Simulation summary

compound; symmetry; system; theory; remark; result
gas-phase ligand exchange Ir(acac)(cod) + AlI3 → Ir(cod)I + Al(acac)I2; -; acac: acetylacetonate, cod: 1,5-cyclooctadiene; ωB97X-D3(BJ); -; "entropy of the singlet transition state for step 1 of 2 relative to the separated reactants at 298 K and 1 bar -211.6 J/(mol K); change in zero-point energy from the free reactants to the transition state of step 1 of 2 on the singlet surface 4.4 kJ/mol"
cubic Mo; Im-3m; Sb replacing Mo at a ⟨100⟩ dislocation of edge character, Burgers vector ⟨100⟩, line along ⟨011⟩, glide plane (011), one defect per 8.9 Å of line; r²SCAN on PBEsol geometries; this method missed its lab check in other metals; binding energy to the dislocation (positive = attractive) 1.48 eV
adsorbate-free InP(110); -; etch step CCl4(g) → CCl3 (near the surface, with no covalent bond to it) + Cl (on 1 In) (CCl4 breaking its C-Cl bond), 1.47 nm² cell; r²SCAN+rVV10; -; "QTAIM charge of the reacting In atom in the transition state 1.04 e; QTAIM charge of the reacting C atom in the transition state 0.47 e; QTAIM charge of the reacting Cl atom in the transition state -0.52 e"
3C-SiC(001)-2×1 with H on all other surface sites; -; "reaction C2H5* → H* + C2H4(g) (β-hydride elimination; the group's β H atom goes to the Si atom that bore the alkyl) at the two atoms of one dimer (Si-C2H5 and Si-H), 1.52 nm² cell"; r²SCAN+rVV10; "not checked against measurements; a lower path may exist; other bonds change too"; "Ea 3.61 eV; reverse barrier height with respect to the products in their adsorbed state 0.76 eV"
amorphous GaZnO_x (Ga/Zn = 1/5); -; "O atom (neighbours Ga at 1.90 Å (which has 4 O), Ga at 2.02 Å (5 O), Zn at 2.06 Å (4 O), Zn at 2.12 Å (4 O); 3.36 Å from the defect) at an O vacancy (charge +2; the missing O was bonded to 1 Ga and 2 Zn; nearest metals Zn at 1.8 Å, Zn at 1.8 Å, Ga at 2.9 Å, Zn at 3.1 Å and Zn at 3.5 Å), 1 eV broadening, energy scale calibrated to ZnO's measured peak"; r²SCAN with a full core hole; "not checked against measurements; a learned potential made the glass"; "O K-edge XAS peak cross-section (1st of 3 peaks) 1.10 Mb; oxygen K-edge photoabsorption cross section at peak 2 of 3 0.83 Mb; oxygen K-edge X-ray absorption cross section at peak 3 of 3 0.82 Mb"
tetragonal AlInP2; P-4m2; Si_P; r²SCAN with HSE06 band edges; "such peaks were too low in GaN; this method missed its lab check on levels"; Eem (radiative e⁻ capture, initial charge 0) 1.32 eV
SiO2 on the polar faces of 4H-SiC (model 4); -; "C atom (bonded to 1 H at 1.08 Å and 3 C at 1.62 to 1.66 Å; 1.2 Å from the defect's centre; 0.9 Å into the 4H-SiC from the interface at the Si face (0001) of 4H-SiC) at a regular C-C bond with added 2 F (charge -2; 0.2 Å into the amorphous SiO2 from the interface at the Si face (0001) of 4H-SiC) in a stack"; r²SCAN ΔSCF on HSE06 geometries; "atoms' shifts narrowly missed their lab check; one small model of the interface; the passivant doesn't stay bonded at the defect"; C 1s CLS vs. the same atom with the defect absent -1.35 eV
H-terminated Ge(001)-(2×1); -; "reaction SnH4(g) + H* → SnH3* + H2(g) (exchange with a surface group; the two bonds swap partners) at a surface Ge atom, 2.56 nm² cell"; rev-vdW-DF2//r²SCAN+rVV10; not checked against measurements; "adsorption energy before reaction, E(adsorbed) − E(separated) -0.21 eV; energy change on going from the separated reactants to the separated products -0.69 eV; reaction energy from separated reactants to adsorbed products, before desorption -0.71 eV; desorption energy E_des (gaseous product) 0.02 eV"
clean monoclinic ZrO2(001) surface; -; etch step NF3(g) → F (on 2 Zr) + NF2 (near the surface, with no covalent bond to it) (NF3 breaking its N-F bond), 1.07 nm² cell; RPBE//r²SCAN+rVV10; "not checked against measurements; the surface is metastable, as it has a lower form"; "energy barrier from the adsorbed state 0.20 eV; ETS relative to the separated reactants 0.43 eV; transition-state energy relative to the final state, ETS − EFS 0.57 eV; max_(i<j) (Ej − Ei) along the reaction path 0.43 eV"
single Ag adatom at a close-packed step of Au(100); -; -; RPBE; the same calculation in r2SCAN+rVV10 missed its lab check on metal adatoms; Ead at the lower side of the step edge (isolated-atom reference, negative = stable) -2.004 eV
clean monoclinic HfO2(001) surface; -; "Ta atom (in C10H30N5Ta; bonded to 5 N, and to O of the surface) of reacted Ta(NMe2)5 (split into C8H24N4Ta (on Hf and O) and C2H6N (on Hf)), coverage 0.95 per nm²"; HSE06 ΔSCF on r²SCAN+rVV10 geometries; "its lab check passed, but had no case like this; the surface is metastable, as it has a lower form; includes a rearrangement of the slab; its calibration, in a metal, may not carry over; other products may be lower; less sure for a transition metal in a compound"; Ta 4f7/2 core ionization energy (relative to the vacuum level of the surface with no adsorbate, calibrated using one experimental peak) 30.67 eV
amorphous SiO2 with 4.1 OH per nm²; -; "O atom (in ClOP; bonded to P; accepting 2 H bonds from O) of the adsorbed product of the step O-H* + O-POCl2* → (O)2POCl* + HCl (earlier: POCl3 binds at O-H and loses Cl as HCl), coverage 0.69 per nm²"; r²SCAN+rVV10; "one small patch, and a learned potential made the glass; the surface is metastable, as it has a lower form; the product may have lower forms"; "bond distance R(O–P) 1.47 Å; shortest d(H···A) of the accepted O–H···A hydrogen bonds 1.85 Å; height z (z = 0 at the top heavy atom of the adsorbate-free surface) 0.5 Å"
a-C:H with 36 at.% H (modeled as C96H54); -; reaction C-C + HBr → C-Br + H-C of one molecule with one C-C bond, at one 1.58 Å bond picked for a low transition state, with the attacked C bonded to 1 H and 2 C, and the leaving C to 4 C at angles of 91°, 113° and 133° to the bond; rev-vdW-DF2 on r²SCAN+rVV10 geometries; "barely checked against measurements; the glass is a bond-switching model; probably about 0.2 eV too low, to judge by coupled cluster on molecules; the highest of 2 saddles"; "E(TS) − E(free molecule) − E(empty glass) 0.24 eV; reaction barrier measured from the molecule's most stable state beside the bond 0.74 eV"
(001)-oriented In0.5Ga0.5P (2×2 surface, H-covered); -; "reaction Zn(C2H5)2(g) + H* → ZnC2H5* + C2H6(g) (exchange with a surface group; the molecule's C atom bonds to the surface group's H atom, and the rest of the molecule stays on the surface) at a surface P atom, one H on each dimer, 1.28 nm² cell"; r²SCAN+rVV10; one random arrangement of the alloy; "ZPE correction to the activation energy relative to the adsorbed state -0.08 eV; ΔZPE‡ relative to the separated reactants -0.07 eV; ΔZPE_ads (pre-reaction state) 0.00 eV; ZPE correction to the reaction energy from separated reactants to separated products 0.07 eV"
t-HfO2:Ho (P42/nmc) with 12.5% Ho on the cation sublattice and 3.12% charge-compensating V_O on the O sublattice; -; stress-free, one quasi-random Hf28Ho4O62 cell; r²SCAN+rVV10; "not checked against measurements; the tetragonal cell is distorted, and is tetragonal only on average"; "smallest of the three pseudocubic lattice parameters 5.103 Å; middle pseudocubic lattice parameter 5.105 Å; longest edge of the pseudocubic cell 5.125 Å"
single chlorine atom on the (100) face of tantalum; -; -; transition-state theory on PBEsol with r²SCAN+rVV10's prefactor; the same calculation in r2SCAN+rVV10 missed its lab check on barriers; "surface-diffusion hop rate per path, lowest-barrier direction, 25 °C 3.4e+08 s⁻¹; surface-diffusion hop rate per path, lowest-barrier direction, 100 °C 2.4e+09 s⁻¹; surface-diffusion hop rate per path, lowest-barrier direction, 250 °C 2.2e+10 s⁻¹; surface-diffusion hop rate per path, lowest-barrier direction, 400 °C 7.3e+10 s⁻¹"